Task: estimate the PET-OMAD-S (machine-learned potential) result for L12 ZrPt3 (Pm-3m).
Answer: formation enthalpy -1.05 eV/atom
Measurements on ZrPt3 (P63/mmc) find a formation enthalpy of -552 kJ/mol (298 K).

Task: estimate the r2SCAN result for NiGeO3 (R-3) (remark: doubtful).
Answer: directionally averaged hole effective mass (harmonic mean) 4.049 m_e

Task: estimate the HSE06 result for Al2Ga4N4SbP (Cm) (under biaxial strain of +3% in the (100) plane).
Answer: D(E) averaged from about 0.4 eV below to about 0.4 eV above E_F 0.054 states/eV per atom, strain energy 24.35 meV atom⁻¹ and mean in-plane normal stress in the tension-positive convention 8.437 GPa

Task: estimate the r2SCAN result for GaCuNiLa (R3m) ([1-100] axis strained uniaxially by -1.5%).
Answer: D(E) averaged from about 0.2 eV below to about 0.2 eV above E_F 0.668 states/eV per atom, avg. Fermi velocity v_F 4.104 10⁵ m/s, strain energy 1.538 meV atom⁻¹ and uniaxial stress (tension positive) -1.797 GPa

Q: What does r2SCAN give for Cu2PdCoN (P4/mmm) (under biaxial strain of -4.5% in the (001) plane) (remark: doubtful: the cells may be in different spin or electronic states, so their differences needn't come from the stated change)?
A: The out-of-plane strain ε_⊥ for the (001) orientation is 4.662 %.

Q: What does PBEsol give for Ruddlesden-Popper barium orthostannate (under biaxial strain of +1.6% in the (001) plane, other dimensions fixed)?
A: The lowest zone-centre optic mode frequency (negative when imaginary) is 78.12 cm-1, the average high-frequency dielectric constant is 4.412, the zero-frequency electronic refractive index (directional average) is 2.101 and the n_e − n_o is 0.030.

Task: estimate the r2SCAN+rVV10 result for SnMo2S6 (P-3m1) (fixed Hf2SnS6 cell).
Answer: D(E) averaged from about 0.2 eV below to about 0.2 eV above E_F 0.462 states/eV per atom, spin polarization near E_F 99.99 % and maximum local spin moment 1.722 Bohr magnetons

Task: estimate the HSE06 result for Ba3Mg2Cu2As4 (P-3m1).
Answer: lowest zone-centre optic mode frequency (negative when imaginary) 47.13 cm-1

Task: estimate the PBEsol result for Mg2Cd2HgSeTe4 (Cm) (-3% biaxial strain in the (010) plane).
Answer: strain energy 11.32 meV atom⁻¹ and mean in-plane normal stress in the tension-positive convention -1.825 GPa

Q: What does r2SCAN give for YWN3 (Ama2) (remark: without LO-TO splitting)?
A: The highest Γ-point phonon frequency is 955 cm-1.

Task: estimate the LDA result for Au2ReTi3 (P4/mmm) (remark: doubtful).
Answer: mean atomic volume 15.6 Å^3/atom

Q: What does PBEsol give for WC-type zirconium monotelluride ([11-20] axis strained uniaxially by +1.5%) (remark: without LO-TO splitting)?
A: The highest Γ-point phonon frequency is 210 cm-1.

Q: What does r2SCAN give for Na2K2GeO4 (C2/m)?
A: The mean atomic volume is 14.5 Å^3/atom.

Task: estimate the r2SCAN+SOC result for MoSi2-type AlAu2 (I4/mmm).
Answer: D(E) averaged from about 0.2 eV below to about 0.2 eV above E_F 0.229 states/eV per atom and avg. Fermi velocity v_F 11.78 10⁵ m/s

Q: What does HSE06 give for Mo2WSe2Te4 (P3m1) (under biaxial strain of +2% in the (0001) plane, other dimensions fixed)?
A: The calculated lowest direct bandgap is 0.652 eV.

Q: What does LDA give for AlInWO6 (P312)?
A: The calculated E_g is 2.27 eV.

Q: What does HSE06 give for zircon scandium vanadate?
A: The formation enthalpy is -3.05 eV/atom.

Task: estimate the r2SCAN result for Hf2Mn3Ir (R-3m) (-2% biaxial strain in the (11-20) plane) (remark: not the ground state).
Answer: lowest zone-centre optic mode frequency (negative when imaginary) 104.1 cm-1

Task: estimate the LDA+SOC result for Mg4SSe3 (Amm2).
Answer: formation enthalpy -1.30 eV/atom

Q: What does PBEsol give for MgRhCuGa (F-43m) (on the lattice of MgRhPdGa)?
A: The D(E) averaged from about 0.2 eV below to about 0.2 eV above E_F is 0.450 states/eV per atom, the avg. Fermi velocity v_F is 7.150 10⁵ m/s, the polarization-averaged intraband plasma energy is 6.965 eV and the direction-averaged ρλ is 8.120 10⁻¹⁶ Ω m².

Q: What does HISS give for AlZn2AgTe4 (I-42m)?
A: The mean atomic volume is 29.5 Å^3/atom.

Task: estimate the r2SCAN result for AlGa4AsSb4 (R3m).
Answer: cell parameter a 4.283 angstrom, c 52.43 angstrom, density ρ 5.190 g/cm^3 and average nearest-neighbor distance 2.595 angstrom

Task: estimate the r2SCAN result for orthorhombic BTO (shear strain of +4.5% between the [010] and [001] directions) (remark: doubtful: the cell may not be fully relaxed).
Answer: calculated lowest direct bandgap 2.818 eV
When unstrained BaTiO3 (tetragonal, P4mm) is measured, the smallest direct gap is 3.13 eV (single crystal, 298 K, from k^2 extrapolation, optical absorption edge).

Q: What does mBEEF give for BaSr3Mg2As2P2 (Cm)?
A: The mean atomic volume is 29.0 Å^3/atom.